Computed values

We ran r2SCAN+rVV10 on Pr2BeSb4 in P-4m2 and found that its E_f is -0.8 eV per atom.

When Zn₁₅Au₂Nd₂ in R3̄m, rhombohedral is calculated with r2SCAN, the E_f is -0.3 eV per atom.

We ran r2SCAN+rVV10 on Sn₅Pt₄ in P6₃/mmc, hexagonal and found that its E_f is -0.5 eV per atom.

When Cd₃Mg₁₂BaTe₁₆ in I4̄3m, cubic is calculated with HSEsol, the E_f is -1.0 eV per atom.